DFT results

According to PET-OMat-S (machine-learned potential), TiNbC2 (P4/mmm) has a Hill-averaged shear modulus G$_{H}$ of 173.2 GPa, a Hill-averaged Young's modulus of 427.5 GPa, a c$_{11}$ of 496.1 GPa, a c$_{12}$ of 180.4 GPa, a c$_{13}$ of 124.6 GPa and a c$_{33}$ of 561.3 GPa.

At the PET-OMat-S (machine-learned potential) level, MgAs$_{2}$TiS$_{6}$ (R3) shows a Hill-averaged shear modulus G$_{H}$ of 14.36 GPa, a Hill-averaged Young's modulus of 36.40 GPa, a c$_{11}$ of 55.77 GPa, a c$_{12}$ of 22.25 GPa, a c$_{13}$ of 10.17 GPa and a c$_{33}$ of 43.17 GPa.

According to PET-OMat-S (machine-learned potential), Ni3AuInBi (P3m1) has a Hill-averaged shear modulus G$_{H}$ of 23.65 GPa, a Hill-averaged Young's modulus of 66.42 GPa, a c$_{11}$ of 156.9 GPa, a c$_{12}$ of 107.6 GPa, a c$_{13}$ of 86.05 GPa and a c$_{33}$ of 168.6 GPa.

At the PET-OMat-S (machine-learned potential) level, ZrSn$_{3}$Se$_{8}$ (R$\bar{3}$m) shows a Hill-averaged shear modulus G$_{H}$ of 19.62 GPa, a Hill-averaged Young's modulus of 48.85 GPa, a c$_{11}$ of 59.93 GPa, a c$_{12}$ of 18.38 GPa, a c$_{13}$ of 16.81 GPa and a c$_{33}$ of 63.56 GPa.

According to GGA-PBEsol, In$_{3}$AlAs$_{4}$ (P3m1) has a Hill-averaged shear modulus G$_{H}$ of 26.86 GPa, a Hill-averaged Young's modulus of 69.58 GPa, a c$_{11}$ of 96.57 GPa, a c$_{12}$ of 44.21 GPa, a c$_{13}$ of 29.26 GPa and a c$_{33}$ of 110.6 GPa.

At the SevenNet-l3i5 (machine-learned potential) level, TiSnS$_{4}$ (Pc) shows a Hill-averaged shear modulus G$_{H}$ of 21.24 GPa, a Hill-averaged Young's modulus of 56.31 GPa, a ν$_{H}$ of 0.325, a v$_{L}$ (polycrystal) of 4.465 km s⁻¹, a polycrystalline transverse sound velocity of 2.271 km s⁻¹ and an elastic Debye temperature θ$_{D}$ of 280.0 K.

According to PET-OMat-S (machine-learned potential), YAl$_{4}$N$_{5}$ (R$\bar{3}$m) has a Hill-averaged shear modulus G$_{H}$ of 140.1 GPa, a Hill-averaged Young's modulus of 343.6 GPa, a c$_{11}$ of 409.5 GPa, a c$_{12}$ of 127.2 GPa, a c$_{13}$ of 72.43 GPa and a c$_{33}$ of 522.0 GPa.

According to EAM (force field), Fe$_{2}$CoPd (Pmmm) has a Hill-averaged shear modulus G$_{H}$ of 43.42 GPa, a Hill-averaged Young's modulus of 119.1 GPa, a ν$_{H}$ of 0.372, a v$_{L}$ (polycrystal) of 4.799 km s⁻¹, a polycrystalline transverse sound velocity of 2.169 km s⁻¹ and an elastic Debye temperature θ$_{D}$ of 314.1 K.

At the PET-OMat-S (machine-learned potential) level, PtCuAl (P3m1) shows a Hill-averaged shear modulus G$_{H}$ of 48.46 GPa, a Hill-averaged Young's modulus of 130.7 GPa, a c$_{11}$ of 192.8 GPa, a c$_{12}$ of 110.0 GPa, a c$_{13}$ of 108.7 GPa and a c$_{33}$ of 265.1 GPa.

According to PET-OMat-S+D3(BJ) (machine-learned potential), In$_{2}$Ga$_{4}$AlAs$_{7}$ (Imm2) has a Hill-averaged shear modulus G$_{H}$ of 33.19 GPa, a Hill-averaged Young's modulus of 84.66 GPa, a ν$_{H}$ of 0.276, an empirically estimated Vickers hardness of 5.011 GPa, a v$_{L}$ (polycrystal) of 4.564 km s⁻¹ and a polycrystalline transverse sound velocity of 2.540 km s⁻¹.

At the PET-OMAD-S (machine-learned potential) level, Rb$_{4}$HgP$_{2}$ (R$\bar{3}$m) shows a Hill-averaged shear modulus G$_{H}$ of 6.74 GPa, a Hill-averaged Young's modulus of 17.68 GPa, a c$_{11}$ of 26.18 GPa, a c$_{12}$ of 10.44 GPa, a c$_{13}$ of 7.87 GPa and a c$_{33}$ of 36.62 GPa.

According to MEAM (force field), Fe$_{4}$Ni (R$\bar{3}$m) has a Hill-averaged shear modulus G$_{H}$ of 51.87 GPa, a Hill-averaged Young's modulus of 141.6 GPa, a c$_{11}$ of 274.9 GPa, a c$_{12}$ of 139.3 GPa, a c$_{13}$ of 116.8 GPa and a c$_{33}$ of 283.2 GPa.